First-principles data

Formula; Space group; Theory; Remark; Result
MgCd7Te8; F-43m; r²SCAN and r²SCAN+rVV10; signs depend on the cell's orientation; electronic term of the EO tensor element r41 -4.38 pm/V
KBOC; R3m; r2SCAN; signs depend on the cell's orientation; "electronic term of the EO tensor element r22 -0.70 pm/V; electronic term of the EO tensor element r13 0.04 pm/V; electronic term of the EO tensor element r51 0.04 pm/V; electronic term of the EO tensor element r33 -0.31 pm/V"
Ag5AuF4; Cm; r2SCAN; signs depend on the cell's orientation; "electronic term of the EO tensor element r31 -0.72 pm/V; electronic term of the EO tensor element r11 -0.82 pm/V; electronic term of the EO tensor element r53 -0.88 pm/V; electronic term of the EO tensor element r21 0.38 pm/V; electronic term of the EO tensor element r23 -0.31 pm/V; electronic term of the EO tensor element r33 -0.57 pm/V"
Ge₂TeS₂; Cc; r²SCAN and r²SCAN+rVV10; signs depend on the cell's orientation; "electronic term of the EO tensor element r62 9.44 pm/V; electronic term of the EO tensor element r21 7.52 pm/V; electronic term of the EO tensor element r11 2.19 pm/V; electronic term of the EO tensor element r53 -2.54 pm/V; electronic term of the EO tensor element r31 -3.22 pm/V; electronic term of the EO tensor element r13 -1.85 pm/V"
MgCdO2; I-42d; r2SCAN; signs depend on the cell's orientation; "electronic term of the EO tensor element r41 1.78 pm/V; electronic term of the EO tensor element r63 1.78 pm/V"
MgAu₂(SO₄)₄; Fdd2; r2SCAN; signs depend on the cell's orientation; "electronic term of the EO tensor element r13 -0.52 pm/V; electronic term of the EO tensor element r33 -0.35 pm/V; electronic term of the EO tensor element r51 -0.55 pm/V; electronic term of the EO tensor element r23 -0.06 pm/V; electronic term of the EO tensor element r42 -0.04 pm/V"
AlPS4; P-42c; r²SCAN and r²SCAN+rVV10; signs depend on the cell's orientation; "electronic term of the EO tensor element r41 -1.75 pm/V; electronic term of the EO tensor element r63 -1.68 pm/V"
Zn₂SiSe₄; I4̄2m; r2SCAN; signs depend on the cell's orientation; "electronic term of the EO tensor element r41 -2.55 pm/V; electronic term of the EO tensor element r63 -2.61 pm/V"